First-principles data

Within RS-DDH+SOC, Zn5CdO6 (C222, #21) (on the lattice of MgZn5O6) is found to have a calculated lowest direct bandgap of 2.414 eV.

Within GW (G0W0@HSE06), Ga2In3P2Sb3 (C2, #5) (-1.6% biaxial strain in the (010) plane) is found to have a calculated lowest direct bandgap of 1.030 eV.

Zn3MgBa4Ge4 (I-42m, #121) was studied in DFT (PBEsol), where its atomic volume equals 26 Å3/atom.

Ru2TiCN2 (P-3m1, #164) was studied in DFT (r2SCAN), where its crystal density equals 8.103 g/cm³, its mean nearest-neighbour distance equals 2.090 Å, its cell length a equals 3.158 Å, its c-axis lattice parameter equals 6.880 Å and its ⟨d_NN⟩ (Ru site, 6-fold coordination) equals 2.185 Å.

MoLa6O12 (R-3, #148) was studied in hybrid DFT (HSE06), where its calculated lowest direct bandgap equals 3.932 eV.

Within DFT (r2SCAN), Zn3CdBe2Se6 (P3m1, #156) is found to have an atomic volume of 22 Å3/atom.

AlNiCo2 (P4/mmm, #123) (-3% uniaxial strain along [110]) was studied in hybrid DFT (HSE06), where its wavenumber of the lowest-lying optical phonon at the Brillouin zone centre (negative if imaginary) equals 173.3 cm^-1.

Within DFT (PBEsol), ZnSrBaGe (Amm2, #38) is found to have a bulk modulus K of 29 GPa.